Simulation summary

Calculations on Cl_{S} in 4H-zinc sulfide (site 2b at 1/3 2/3 0.44, in the growth that favours it most) with r2SCAN with HSE06 band edges (remark: further charges may be stable) yield a charge-state +1 formation energy (EF at the VB maximum) of -1.41 eV and a charge-state -1 formation energy (EF at the VB maximum) of 5.15 eV.